First-principles data

We ran r2SCAN on an O atom (neighbours Ga at 1.86 Å (which has 4 O), Ga at 1.89 Å (4 O), Ga at 2.06 Å (4 O); H at 2.28 Å; 2.28 Å from the defect) at interstitial H (charge -1; as H on metal; nearest metals Ga at 1.7 Å, Ga at 1.8 Å, Ga at 2.6 Å, Zn at 2.7 Å and In at 3.1 Å) in amorphous In-Ga-Zn oxide (In:Ga:Zn = 1:4:1) (remark: not checked against measurements; a learned potential made the glass; usually not the lowest form at this charge; without the cell's charged background, about 0.2 eV higher per unit of positive charge; with the core hole its sign may differ) and found that its initial-state O 1s core-level binding energy shift relative to the O average in the defect-free film is -0.18 eV and its initial-state chemical shift of the O 1s XPS binding energy from the same atom's defect-free value is -0.53 eV. When an O atom (bonded to 2 In and 1 Ga; 3.96 Å from the defect) at an O vacancy holding one H (charge -1; as H on metal; the missing O was bonded to 3 In and 1 Zn; nearest metals In at 2.0 Å, Zn at 2.2 Å, In at 2.3 Å, In at 2.3 Å and Ga at 3.0 Å) in amorphous In-Ga-Zn oxide (In:Ga:Zn = 3:1:1) is calculated with r2SCAN (remark: not checked against measurements; a learned potential made the glass; it may ionize in a larger cell; metals trap two of the electrons, and in HSE06 such forms are almost never as stable as charge +1; includes a lasting rearrangement of the glass; without the cell's charged background, about 0.2 eV higher per unit of positive charge; with the core hole its sign may differ), the initial-state O 1s core-level binding energy shift relative to the O average in the defect-free film is 0.07 eV and the initial-state chemical shift of the O 1s XPS binding energy from the same atom's defect-free value is 0.11 eV. We ran r2SCAN on an O atom (neighbours Ga at 1.84 Å (which has 4 O), Ga at 1.89 Å (4 O), Zn at 2.03 Å (4 O)) in amorphous gallium-zinc oxide (1:1 Ga:Zn) (defect-free, quenched sample 8) (remark: not checked against measurements; a learned potential made the glass) and found that its initial-state O 1s core-level binding energy shift relative to the O average in the defect-free film is 0.20 eV. When an O atom (bonded to 3 Ga; 2.79 Å from the defect) at an O vacancy holding two H (charge +2; as one H on metal and a hydroxyl; the missing O was bonded to 3 Ga; nearest metals Ga at 1.8 Å, Ga at 2.1 Å, Ga at 2.1 Å, Ga at 3.1 Å and Ga at 3.6 Å) in amorphous indium-gallium oxide (1:5 In:Ga) is calculated with r2SCAN (remark: not checked against measurements; a learned potential made the glass; without the cell's charged background, about 0.2 eV higher per unit of positive charge; with the core hole its sign may differ), the initial-state O 1s core-level binding energy shift relative to the O average in the defect-free film is 0.20 eV and the initial-state chemical shift of the O 1s XPS binding energy from the same atom's defect-free value is 0.12 eV. We ran r2SCAN on an O atom (bonded to 1 In and 2 Zn; 3.62 Å from the defect) at an O vacancy holding one H (charge -1; as H on metal; the missing O was bonded to 4 Zn; nearest metals Zn at 1.7 Å, Zn at 1.8 Å, Zn at 1.9 Å, Zn at 2.1 Å and Zn at 3.2 Å) in amorphous indium-zinc oxide (1:5 In:Zn) (remark: not checked against measurements; a learned potential made the glass; it may ionize in a larger cell; metals trap two of the electrons, and in HSE06 such forms are almost never as stable as charge +1; without the cell's charged background, about 0.2 eV higher per unit of positive charge; with the core hole its sign may differ) and found that its initial-state O 1s core-level binding energy shift relative to the O average in the defect-free film is -0.43 eV and its initial-state chemical shift of the O 1s XPS binding energy from the same atom's defect-free value is -0.13 eV. We ran r2SCAN on an O atom (bonded to 2 In and 1 Ga; 3.13 Å from the defect) at an O vacancy (charge +2; the missing O was bonded to 1 In and 2 Ga; nearest metals Ga at 1.8 Å, In at 2.1 Å, Ga at 2.6 Å, Ga at 3.2 Å and In at 3.3 Å) in amorphous indium-gallium oxide (1:2 In:Ga) (remark: not checked against measurements; a learned potential made the glass; includes a lasting rearrangement of the glass; without the cell's charged background, about 0.2 eV higher per unit of positive charge; with the core hole its sign may differ) and found that its initial-state O 1s core-level binding energy shift relative to the O average in the defect-free film is 0.18 eV and its initial-state chemical shift of the O 1s XPS binding energy from the same atom's defect-free value is 0.12 eV. We ran r2SCAN on an O atom (bonded to 3 Ga; 2.41 Å from the defect) at interstitial H (charge -1; as H on metal; nearest metals Zn at 1.6 Å, Ga at 1.9 Å, Ga at 3.0 Å, Ga at 3.1 Å and Ga at 3.2 Å) in amorphous In-Ga-Zn oxide (In:Ga:Zn = 1:2:1) (remark: not checked against measurements; a learned potential made the glass; usually not the lowest form at this charge; without the cell's charged background, about 0.2 eV higher per unit of positive charge; with the core hole its sign may differ) and found that its initial-state O 1s core-level binding energy shift relative to the O average in the defect-free film is 0.55 eV and its initial-state chemical shift of the O 1s XPS binding energy from the same atom's defect-free value is -0.11 eV. We ran r2SCAN on an O atom (bonded to 3 In and 1 Zn; 2.58 Å from the defect) at an O vacancy with one H 2.1 Å away (charge -1; as H on metal; the missing O was bonded to 3 In and 1 Zn; the metals nearest to the vacant site are In at 1.6 Å, In at 1.8 Å, Zn at 2.4 Å, In at 2.8 Å and In at 3.5 Å) in amorphous indium gallium zinc oxide with an atomic ratio of In:Ga:Zn = 10:1:1 (remark: not checked against measurements; a learned potential made the glass; it may ionize in a larger cell; metals trap two of the electrons, and in HSE06 such forms are almost never as stable as charge +1; without the cell's charged background, about 0.2 eV higher per unit of positive charge; with the core hole its sign may differ) and found that its initial-state O 1s core-level binding energy shift relative to the O average in the defect-free film is -0.27 eV and its initial-state chemical shift of the O 1s XPS binding energy from the same atom's defect-free value is -0.06 eV. We ran r2SCAN on an O atom (bonded to 2 In and 1 Zn; to 3 In and 1 Zn without the defect; 2.79 Å from the defect) at an O vacancy (charge +2; the missing O was bonded to 2 In and 1 Ga; nearest metals Ga at 2.3 Å, In at 2.5 Å, In at 2.6 Å, Zn at 2.9 Å and In at 3.1 Å) in amorphous In-Ga-Zn oxide (In:Ga:Zn = 3:2:1) (remark: not checked against measurements; a learned potential made the glass; without the cell's charged background, about 0.2 eV higher per unit of positive charge; with the core hole its sign may differ) and found that its initial-state O 1s core-level binding energy shift relative to the O average in the defect-free film is 0.33 eV and its initial-state chemical shift of the O 1s XPS binding energy from the same atom's defect-free value is -0.06 eV. We ran r2SCAN on an O atom (bonded to 2 In and 2 Ga; 3.18 Å from the defect) at interstitial H (charge +1; as a hydroxyl; nearest metals Ga at 2.4 Å, In at 2.6 Å, In at 2.7 Å, In at 3.4 Å and In at 3.6 Å) in amorphous In-Ga oxide (In:Ga = 3:1) (remark: not checked against measurements; a learned potential made the glass; without the cell's charged background, about 0.2 eV higher per unit of positive charge; with the core hole its sign may differ) and found that its initial-state O 1s core-level binding energy shift relative to the O average in the defect-free film is 0.26 eV and its initial-state chemical shift of the O 1s XPS binding energy from the same atom's defect-free value is 0.15 eV. We ran r2SCAN on an O atom (bonded to 1 In and 3 Zn; 3.70 Å from the defect) at interstitial H (charge +1; as a hydroxyl; nearest metals Ga at 2.5 Å, Zn at 2.6 Å, In at 3.0 Å, Zn at 3.0 Å and Zn at 3.1 Å) in amorphous indium gallium zinc oxide with an atomic ratio of In:Ga:Zn = 1:3:6 (remark: not checked against measurements; a learned potential made the glass; without the cell's charged background, about 0.2 eV higher per unit of positive charge; with the core hole its sign may differ) and found that its initial-state O 1s core-level binding energy shift relative to the O average in the defect-free film is 0.10 eV and its initial-state chemical shift of the O 1s XPS binding energy from the same atom's defect-free value is 0.11 eV. When an O atom (bonded to 1 In and 2 Ga; 2.53 Å from the defect) at an O vacancy holding one H (charge +1; as H on metal; the missing O was bonded to 1 In and 2 Ga; nearest metals Ga at 1.9 Å, In at 2.2 Å, Ga at 2.4 Å, Ga at 2.9 Å and Ga at 3.5 Å) in amorphous indium-gallium oxide (1:1 In:Ga) is calculated with r2SCAN (remark: not checked against measurements; a learned potential made the glass; without the cell's charged background, about 0.2 eV higher per unit of positive charge; with the core hole its sign may differ), the initial-state O 1s core-level binding energy shift relative to the O average in the defect-free film is 0.47 eV and the initial-state chemical shift of the O 1s XPS binding energy from the same atom's defect-free value is 0.28 eV. When an O atom (bonded to 1 In and 2 Ga; 2.73 Å from the defect) at interstitial H (charge -1; as a hydroxyl; nearest metals In at 2.6 Å, Ga at 2.7 Å, In at 2.8 Å, Ga at 2.8 Å and In at 2.8 Å) in amorphous indium gallium zinc oxide with an atomic ratio of In:Ga:Zn = 2:2:1 is calculated with r2SCAN (remark: not checked against measurements; a learned potential made the glass; metals trap two of the electrons, and in HSE06 such forms are almost never as stable as charge +1; includes a lasting rearrangement of the glass; without the cell's charged background, about 0.2 eV higher per unit of positive charge; with the core hole its sign may differ), the initial-state O 1s core-level binding energy shift relative to the O average in the defect-free film is 0.14 eV and the initial-state chemical shift of the O 1s XPS binding energy from the same atom's defect-free value is -0.10 eV. We ran r2SCAN on an O atom (bonded to 2 In and 1 Zn; 2.63 Å from the defect) at an O vacancy with one H 2.3 Å away (charge -1; as H on metal; the missing O was bonded to 2 In and 1 Ga; the metals nearest to the vacant site are Ga at 1.4 Å, In at 1.8 Å, In at 2.2 Å, Ga at 3.3 Å and Zn at 3.5 Å) in melt-quenched amorphous InGaZnO₄ (quench rate 3 K/ps) (remark: not checked against measurements; a learned potential made the glass; metals trap two of the electrons, and in HSE06 such forms are almost never as stable as charge +1; without the cell's charged background, about 0.2 eV higher per unit of positive charge; with the core hole its sign may differ) and found that its initial-state O 1s core-level binding energy shift relative to the O average in the defect-free film is -0.28 eV and its initial-state chemical shift of the O 1s XPS binding energy from the same atom's defect-free value is -0.16 eV. When an O atom (bonded to 3 In; 3.32 Å from the defect) at an O vacancy with one H 2.5 Å away (charge -1; as H on metal; the missing O was bonded to 2 In, 1 Ga and 1 Zn; the metals nearest to the vacant site are In at 1.6 Å, Ga at 1.7 Å, Zn at 2.3 Å, In at 2.6 Å and In at 3.5 Å) in amorphous indium gallium zinc oxide with an atomic ratio of In:Ga:Zn = 2:3:1 is calculated with r2SCAN (remark: not checked against measurements; a learned potential made the glass; metals trap two of the electrons, and in HSE06 such forms are almost never as stable as charge +1; without the cell's charged background, about 0.2 eV higher per unit of positive charge; with the core hole its sign may differ), the initial-state O 1s core-level binding energy shift relative to the O average in the defect-free film is -0.06 eV and the initial-state chemical shift of the O 1s XPS binding energy from the same atom's defect-free value is 0.33 eV. We ran r2SCAN on an O atom (bonded to 3 Ga; 2.64 Å from the defect) at an O vacancy holding two H (charge 0; as two H on metals; the missing O was bonded to 3 Ga; nearest metals Ga at 1.7 Å, Ga at 2.1 Å, Ga at 2.9 Å, Ga at 3.2 Å and Ga at 3.5 Å) in amorphous Ga2O3 (remark: not checked against measurements; a learned potential made the glass; with the core hole its sign may differ) and found that its initial-state O 1s core-level binding energy shift relative to the O average in the defect-free film is 0.05 eV and its initial-state chemical shift of the O 1s XPS binding energy from the same atom's defect-free value is 0.28 eV. When an O atom (bonded to 1 In and 3 Zn; 2.94 Å from the defect) at an O vacancy (charge +2; the missing O was bonded to 1 In and 3 Zn; nearest metals Zn at 2.3 Å, Zn at 2.3 Å, Zn at 2.5 Å, In at 2.5 Å and Zn at 3.1 Å) in amorphous indium-zinc oxide (1:3 In:Zn) is calculated with r2SCAN (remark: not checked against measurements; a learned potential made the glass; includes a lasting rearrangement of the glass; without the cell's charged background, about 0.2 eV higher per unit of positive charge; with the core hole its sign may differ), the initial-state O 1s core-level binding energy shift relative to the O average in the defect-free film is 0.08 eV and the initial-state chemical shift of the O 1s XPS binding energy from the same atom's defect-free value is 0.21 eV. We ran r2SCAN on an O atom (bonded to 1 Ga and 3 Zn; 3.21 Å from the defect) at an O vacancy (charge +2; the missing O was bonded to 4 Zn; nearest metals Zn at 2.0 Å, Zn at 2.2 Å, Zn at 2.6 Å, Zn at 2.9 Å and Zn at 3.3 Å) in amorphous gallium-zinc oxide (1:5 Ga:Zn) (remark: not checked against measurements; a learned potential made the glass; without the cell's charged background, about 0.2 eV higher per unit of positive charge; with the core hole its sign may differ) and found that its initial-state O 1s core-level binding energy shift relative to the O average in the defect-free film is 0.13 eV and its initial-state chemical shift of the O 1s XPS binding energy from the same atom's defect-free value is 0.26 eV. We ran r2SCAN on an O atom (bonded to 1 Ga and 3 Zn; 3.78 Å from the defect) at interstitial H (charge -1; as a hydroxyl; nearest metals Zn at 2.5 Å, Zn at 2.5 Å, Zn at 2.7 Å, Ga at 2.8 Å and In at 3.1 Å) in amorphous indium gallium zinc oxide with an atomic ratio of In:Ga:Zn = 1:1:2 (remark: not checked against measurements; a learned potential made the glass; it may ionize in a larger cell; metals trap two of the electrons, and in HSE06 such forms are almost never as stable as charge +1; includes a lasting rearrangement of the glass; without the cell's charged background, about 0.2 eV higher per unit of positive charge; with the core hole its sign may differ) and found that its initial-state O 1s core-level binding energy shift relative to the O average in the defect-free film is 0.40 eV and its initial-state chemical shift of the O 1s XPS binding energy from the same atom's defect-free value is -0.14 eV. When an O atom (bonded to 1 Ga and 3 Zn; 3.38 Å from the defect) at interstitial H (charge -1; as a hydroxyl; nearest metals Ga at 2.3 Å, Zn at 2.4 Å, Ga at 2.6 Å, Ga at 2.7 Å and Zn at 2.8 Å) in amorphous gallium-zinc oxide (1:2 Ga:Zn) is calculated with r2SCAN (remark: not checked against measurements; a learned potential made the glass; it may ionize in a larger cell; metals trap two of the electrons, and in HSE06 such forms are almost never as stable as charge +1; without the cell's charged background, about 0.2 eV higher per unit of positive charge; with the core hole its sign may differ), the initial-state O 1s core-level binding energy shift relative to the O average in the defect-free film is 0.39 eV and the initial-state chemical shift of the O 1s XPS binding energy from the same atom's defect-free value is 0.03 eV. When an O atom (of a hydroxyl; neighbours In at 2.21 Å (which has 5 O), In at 2.30 Å (5 O), In at 2.37 Å (6 O); H at 0.988 Å; 0.99 Å from the defect) at interstitial H (charge -1; as a hydroxyl; nearest metals In at 2.3 Å, In at 2.6 Å, In at 2.7 Å, In at 2.9 Å and In at 3.0 Å) in amorphous In₂O₃ is calculated with r2SCAN (remark: not checked against measurements; a learned potential made the glass; metals trap two of the electrons, and in HSE06 such forms are almost never as stable as charge +1; includes a lasting rearrangement of the glass; without the cell's charged background, about 0.2 eV higher per unit of positive charge; with the core hole its sign may differ), the initial-state O 1s core-level binding energy shift relative to the O average in the defect-free film is 0.68 eV and the initial-state chemical shift of the O 1s XPS binding energy from the same atom's defect-free value is 0.93 eV. We ran r2SCAN on an O atom (bonded to 2 In and 1 Ga; 2.97 Å from the defect) at interstitial H (charge -1; as a hydroxyl; nearest metals In at 2.6 Å, In at 2.8 Å, In at 2.8 Å, In at 2.8 Å and Ga at 2.8 Å) in amorphous indium-gallium oxide (2:1 In:Ga) (remark: not checked against measurements; a learned potential made the glass; metals trap two of the electrons, and in HSE06 such forms are almost never as stable as charge +1; includes a lasting rearrangement of the glass; without the cell's charged background, about 0.2 eV higher per unit of positive charge; with the core hole its sign may differ) and found that its initial-state O 1s core-level binding energy shift relative to the O average in the defect-free film is -0.14 eV and its initial-state chemical shift of the O 1s XPS binding energy from the same atom's defect-free value is -0.03 eV. We ran r2SCAN on an O atom (bonded to 2 Ga and 1 Zn; 3.24 Å from the defect) at an O vacancy holding one H (charge -1; as H on metal; the missing O was bonded to 3 Ga; nearest metals Ga at 1.6 Å, Ga at 2.1 Å, Ga at 2.2 Å, Zn at 3.2 Å and Ga at 3.6 Å) in amorphous Ga-Zn oxide (Ga:Zn = 5:1) (remark: not checked against measurements; a learned potential made the glass; metals trap two of the electrons; without the cell's charged background, about 0.2 eV higher per unit of positive charge; with the core hole its sign may differ) and found that its initial-state O 1s core-level binding energy shift relative to the O average in the defect-free film is -0.08 eV and its initial-state chemical shift of the O 1s XPS binding energy from the same atom's defect-free value is 0.01 eV. When an O atom (bonded to 1 In, 1 Ga and 1 Zn; 3.31 Å from the defect) at an O vacancy (charge 0; the missing O was bonded to 1 Ga and 2 Zn; nearest metals Ga at 1.4 Å, Zn at 1.5 Å, Zn at 2.1 Å, Zn at 3.1 Å and In at 3.5 Å) in amorphous In-Ga-Zn oxide (In:Ga:Zn = 2:1:3) is calculated with r2SCAN (remark: not checked against measurements; a learned potential made the glass; with the core hole its sign may differ), the initial-state O 1s core-level binding energy shift relative to the O average in the defect-free film is -0.20 eV and the initial-state chemical shift of the O 1s XPS binding energy from the same atom's defect-free value is 0.02 eV. We ran r2SCAN on an O atom (bonded to 2 In and 2 Zn; 2.55 Å from the defect) at interstitial H (charge -1; as a hydroxyl; nearest metals Ga at 2.4 Å, Zn at 2.5 Å, In at 2.6 Å, Zn at 2.8 Å and Zn at 2.8 Å) in amorphous indium gallium zinc oxide with an atomic ratio of In:Ga:Zn = 1:3:2 (remark: not checked against measurements; a learned potential made the glass; metals trap two of the electrons, and in HSE06 such forms are almost never as stable as charge +1; without the cell's charged background, about 0.2 eV higher per unit of positive charge; with the core hole its sign may differ) and found that its initial-state O 1s core-level binding energy shift relative to the O average in the defect-free film is -0.01 eV and its initial-state chemical shift of the O 1s XPS binding energy from the same atom's defect-free value is 0.18 eV. We ran r2SCAN on an O atom (bonded to 1 In and 3 Zn; 2.66 Å from the defect) at an O vacancy holding two H (charge +2; as one H on metal and a hydroxyl; the missing O was bonded to 2 In and 2 Zn; nearest metals Zn at 1.9 Å, In at 2.4 Å, Zn at 2.7 Å, In at 2.7 Å and Zn at 3.1 Å) in amorphous indium-zinc oxide (1:2 In:Zn) (remark: not checked against measurements; a learned potential made the glass; without the cell's charged background, about 0.2 eV higher per unit of positive charge; with the core hole its sign may differ) and found that its initial-state O 1s core-level binding energy shift relative to the O average in the defect-free film is 0.16 eV and its initial-state chemical shift of the O 1s XPS binding energy from the same atom's defect-free value is 0.12 eV. When an O atom (bonded to 2 In and 1 Zn; 3.09 Å from the defect) at an O vacancy (charge 0; the missing O was bonded to 2 In and 1 Ga; nearest metals In at 1.6 Å, Ga at 1.7 Å, In at 2.4 Å, Zn at 3.3 Å and In at 3.6 Å) in amorphous indium gallium zinc oxide with an atomic ratio of In:Ga:Zn = 5:1:6 is calculated with r2SCAN (remark: not checked against measurements; a learned potential made the glass; it may ionize in a larger cell; with the core hole its sign may differ), the initial-state O 1s core-level binding energy shift relative to the O average in the defect-free film is 0.09 eV and the initial-state chemical shift of the O 1s XPS binding energy from the same atom's defect-free value is -0.30 eV. We ran r2SCAN on an O atom (bonded to 2 Ga and 1 Zn; 2.75 Å from the defect) at interstitial H (charge -1; as H on metal; nearest metals Ga at 1.7 Å, Zn at 1.8 Å, Ga at 2.2 Å, Zn at 3.0 Å and Ga at 3.1 Å) in amorphous gallium-zinc oxide (2:1 Ga:Zn) (remark: not checked against measurements; a learned potential made the glass; usually not the lowest form at this charge; without the cell's charged background, about 0.2 eV higher per unit of positive charge; with the core hole its sign may differ) and found that its initial-state O 1s core-level binding energy shift relative to the O average in the defect-free film is -1.21 eV and its initial-state chemical shift of the O 1s XPS binding energy from the same atom's defect-free value is -0.17 eV. When an O atom (bonded to 3 In; 3.41 Å from the defect) at interstitial H (charge -1; as H on metal; nearest metals In at 1.9 Å, In at 1.9 Å, In at 2.3 Å, In at 3.0 Å and Zn at 3.6 Å) in amorphous indium-zinc oxide (5:1 In:Zn) is calculated with r2SCAN (remark: not checked against measurements; a learned potential made the glass; usually not the lowest form at this charge; without the cell's charged background, about 0.2 eV higher per unit of positive charge; with the core hole its sign may differ), the initial-state O 1s core-level binding energy shift relative to the O average in the defect-free film is -0.75 eV and the initial-state chemical shift of the O 1s XPS binding energy from the same atom's defect-free value is 0.11 eV. We ran r2SCAN on an O atom (bonded to 3 In and 1 Zn; 3.21 Å from the defect) at interstitial H (charge +1; as a hydroxyl; nearest metals In at 2.5 Å, In at 2.6 Å, Zn at 2.6 Å, In at 2.7 Å and Zn at 2.7 Å) in amorphous indium gallium zinc oxide with an atomic ratio of In:Ga:Zn = 5:1:3 (remark: not checked against measurements; a learned potential made the glass; without the cell's charged background, about 0.2 eV higher per unit of positive charge; with the core hole its sign may differ) and found that its initial-state O 1s core-level binding energy shift relative to the O average in the defect-free film is 0.37 eV and its initial-state chemical shift of the O 1s XPS binding energy from the same atom's defect-free value is 0.29 eV. When an O atom (bonded to 2 In, 1 Ga and 1 Zn; 3.73 Å from the defect) at an O vacancy (charge +2; the missing O was bonded to 1 In, 2 Ga and 1 Zn; nearest metals In at 1.9 Å, Ga at 2.2 Å, Zn at 2.2 Å, Ga at 2.3 Å and Zn at 2.9 Å) in amorphous indium gallium zinc oxide with an atomic ratio of In:Ga:Zn = 2:1:1 is calculated with r2SCAN (remark: not checked against measurements; a learned potential made the glass; without the cell's charged background, about 0.2 eV higher per unit of positive charge; with the core hole its sign may differ), the initial-state O 1s core-level binding energy shift relative to the O average in the defect-free film is 0.21 eV and the initial-state chemical shift of the O 1s XPS binding energy from the same atom's defect-free value is -0.29 eV. We ran r2SCAN on an O atom (of a hydroxyl; neighbours Zn at 1.99 Å (which has 4 O), In at 2.17 Å (6 O), Ga at 2.27 Å (5 O); H at 0.982 Å; 0.98 Å from the defect) at interstitial H (charge +1; as a hydroxyl; nearest metals Zn at 2.3 Å, Ga at 2.6 Å, Ga at 2.7 Å, In at 2.9 Å and Zn at 2.9 Å) in amorphous indium gallium zinc oxide with an atomic ratio of In:Ga:Zn = 1:1:4 (remark: not checked against measurements; a learned potential made the glass; without the cell's charged background, about 0.2 eV higher per unit of positive charge; with the core hole its sign may differ) and found that its initial-state O 1s core-level binding energy shift relative to the O average in the defect-free film is 0.53 eV and its initial-state chemical shift of the O 1s XPS binding energy from the same atom's defect-free value is 1.12 eV.